formula	case	theory	remark	log10 of the probability of reaction per impinging gas molecule at 300 °C, provided the layer does not block it
reaction Ru(EtCp)(dmpd)* → Ru(dmpd)* + (EtCp)* on Ru(0001) precovered with 7.5 NH per nm²	1.59 nm² cell, dmpd: 2,4-dimethylpentadienyl	harmonic transition-state theory on RPBE//rev-vdW-DF2	the layer has a lower arrangement that the search missed; DFT didn't follow the whole path; may be too fast, as any rise to the separated fragments isn't counted	-30.9
reaction Ir(MeCp)(chd)* → Ir(MeCp)* + chd* on Ir(111) precovered with 5.6 CO per nm²	1.61 nm² cell, chd: 1,3-cyclohexadiene	harmonic transition-state theory on optB88-vdW//rev-vdW-DF2	the same calculation in rev-vdW-DF2 missed its lab check on clean surfaces' barriers; any barrier to entering the layer is left out; DFT didn't follow the whole path; may be too fast, as any rise to the separated fragments isn't counted	-1.9
reaction Mo(CH2CHCH2)Cp(CO)2* → Mo(CH2CHCH2)(CO)2* + (Cp)* on Mo(321) precovered with 1.8 CH2CHCH2 per nm²	slab area 1.67 × 10⁻¹⁴ cm² per cell	harmonic transition-state theory on RPBE//rev-vdW-DF2	the layer rearranges into a higher form than its reference, and a lower one may exist; the search may have missed a lower arrangement of the layer; may be too fast, as any rise to the separated fragments isn't counted	-0.8
the reaction AlH3(N(CH3)3)* → AlH3* + N(CH3)3* on Rh(111) precovered with 1.9 acac per nm²	1.57 nm² cell, acac: acetylacetonate	harmonic transition-state theory on r2SCAN+rVV10//rev-vdW-DF2	the same calculation in rev-vdW-DF2 missed its lab check on clean surfaces' barriers; the barrier may be too high, as the path starts above the reactants' lowest state; only an estimate, as no saddle converged; the slab's lower magnetic state isn't used; may be too fast, as any rise to the separated fragments isn't counted	0.0